Simulation summary

dibismuth trimolybdenum dodecaoxide (Bi2Mo3O12) [P2_1/c, #14] was studied in LDA (remark: of the electrons alone, at long wavelengths), where its refractive index (RI) equals 2.46 and its birefringence equals 0.148.